{"formula": "AlFe2Ge", "sg": "Pm-3m, #221", "case": "arsenic-for-germanium substitution (As_{Ge}) (site 1 of 2), 1 in 8", "xc": "MACE-MPA-0 (machine-learned potential)", "substitution energy [eV]": 0.15}
{"formula": "SnSr2BaN", "sg": "P2/m, #10", "case": "rubidium-for-barium substitution (Rb_{Ba}), 1 in 6", "xc": "SevenNet-0 (machine-learned potential)", "substitution energy [eV]": 1.74}